{"formula": "cobalt disilicide", "sg": "Fm-3m", "case": "silver atoms randomly occupying cobalt lattice sites, 12.1 per 100 lattice sites, or 36% of the Co sites", "xc": "GGA-PBEsol", "minimum interatomic distance r_min for Ag-Ag pairs [angstrom]": 3.49, "minimum interatomic distance r_min for Ag-Co pairs [angstrom]": 3.64, "minimum interatomic distance r_min for Ag-Si pairs [angstrom]": 2.45, "minimum interatomic distance r_min for Co-Co pairs [angstrom]": 3.65, "minimum interatomic distance r_min for Co-Si pairs [angstrom]": 2.23, "minimum interatomic distance r_min for Si-Si pairs [angstrom]": 2.42}